First-principles data

tetragonal Sr2GaNbO6 (I4/m) by MS1 → energy of formation -2.8 eV per atom
rhombohedral Al4BP5 (R3m) by SevenNet-0 (machine-learned potential) → energy of formation -0.4 eV per atom
trigonal Hf3PtZn2 (P-3m1) by PBEsol → energy of formation -0.4 eV per atom
orthorhombic TiMoPtAl5 (Pmm2) by HSE06 → energy of formation -0.5 eV per atom
Li2BaSrSb2 (P-3m1) by rSCAN (remark: doubtful: it includes the strain energy of another functional's geometry) → energy of formation -1.1 eV per atom
TiSi2O6 (P-31m) by TM → energy of formation -2.9 eV per atom
cubic Sc3WO (Pm-3m) by SCAN+rVV10 → energy of formation -1.2 eV per atom
tetragonal ScMgPt2Al (I-4m2) by r2SCAN → energy of formation -0.9 eV per atom
orthorhombic Zn3SeTe2 (Pmm2) by r2SCAN → energy of formation -0.6 eV per atom
tetragonal MnIr2Ga (P4/mmm) by SevenNet-0 (machine-learned potential) (remark: doubtful: it relaxed to a cell whose proportions differ from the given one's by over 8%) → energy of formation -0.3 eV per atom
rhombohedral Ag2PbSnCl6 (R3) by LDA → energy of formation -0.9 eV per atom
hexagonal LaZn2Ga3 (P6/mmm) by HSE06 → energy of formation -0.4 eV per atom
tetragonal Ti5Co (P4/mmm) by r2SCAN+rVV10 → energy of formation -0.1 eV per atom
MoSn2 (I4/mcm) by LDA → energy of formation -0.1 eV per atom
rhombohedral OsTlCl6 (R-3m) by HSE06 → energy of formation -0.7 eV per atom
tetragonal AgMg2GaSe4 (I-42m) by PET-OMAD-S (machine-learned potential) → energy of formation -0.8 eV per atom